Computed values

| compound | symmetry | system | theory | remark | eigenvalue of A(²⁹Si) closest to zero [MHz] | ²⁹Si A-tensor principal component of second-largest magnitude [MHz] | ²⁹Si principal hyperfine coupling constant of largest magnitude [MHz] |
|---|---|---|---|---|---|---|---|
| β-Si3N4 | P63/m | Si on N's site, charge 0, spin 1/2, on the N site with 3 Si at a mean 1.73 Å, about C3h symmetry, nucleus: Si with 3 N at 1.72 to 1.73 Å and 1 Si at 2.12 Å, 2.12 Å from the atom with the most spin, mean of 3 alike | HSE06 | this charge is never the stable one; the isotropic part lacks core polarization | 31.8 | 34.9 | 39.6 |
| Si | - | Ge_Si–Crᵢ center, charge +1, spin 5/2, about C2v symmetry, nucleus: Si with 4 Si at 2.35 to 2.36 Å, 4.53 Å from the atom with the most spin, mean of 4 alike | HSE06 | the isotropic part lacks core polarization | -2.01 | -2.14 | -2.68 |
| low quartz (SiO₂) | - | point defect Al_Si, charge 0, spin 1/2, about C1 symmetry, nucleus: Si with 4 O at 1.60 to 1.62 Å, 3.56 Å from the atom with the most spin | HSE06 | HSE06, which gave the structure, may spread the hole too far; the isotropic part lacks core polarization | 1.88 | 2.91 | 3.04 |
| 4H-SiC | - | N_C–V_Si center, 4H polytype, charge 0, spin 3/2, on the hexagonal site of C and the quasi-cubic site of Si, about Cs symmetry, nucleus: Si with 4 C at 1.84 to 1.89 Å, 1.84 Å from the atom with the most spin, mean of 2 alike | HSE06 | a state with opposed spins is lower; not HSE06's ground state; the isotropic part lacks core polarization | 11.4 | 11.5 | 11.8 |